DFT results

r2SCAN molecular dynamics run on H-terminated Si0.5Ge0.5(100)-(2×1) (one H per dimer atom) after addition of 0.8 HF per nm², recoil ejection of H from the surface, kick along the outward normal to the H atom, which has 1 H-Ge bond to the surface and is outermost, 1.22 nm² cell at 0 K, one trajectory after a recoil of 3.333 eV finished: force on hydrogen directed back towards the surface at 2.26 fs = 2.69 eV/Å, force on hydrogen directed back towards the surface at 5.26 fs = 2.16 eV/Å, force on hydrogen directed back towards the surface at 9.73 fs = 0.69 eV/Å, force on hydrogen directed back towards the surface at 16.03 fs = 0.29 eV/Å